First-principles data

## GaS monolayer, free-standing, with one top-side S point vacancy and one Ca atom, landing site for approach from below
r²SCAN+rVV10 results
atoms-in-molecules (AIM) charge on Ca: 1.53 e
Hirshfeld moment on Ca: 0.00 μB
total magnetic moment: 0.0 μB
minimum Ca–S distance: 2.60 angstrom